First-principles data

crystal  space group  functional  result
MnBi31O32Se16 (1 0 1)  P4mm  r2SCAN  E_surf 0.54 J/m^2
Co24Mn5  I-43m  r2SCAN  volume per atom 11.4 Å³/atom